DFT results

With DFT-r2SCAN, we obtain for cubic Ca₂AuGa (space group Fm3̄m, No. 225) a ΔEf of -0.62 eV/atom. With PET-OMat-S (machine-learned potential), we obtain for a neutral Se monovacancy (site 4 of 8) in trigonal Nb₂WMoSe₈ (space group P3m1, No. 156) (36-site supercell, all Δμ = 0 relative to the elemental phases) (remark: doubtful: it includes the strain energy of another functional's geometry) an E_form of 3.29 eV.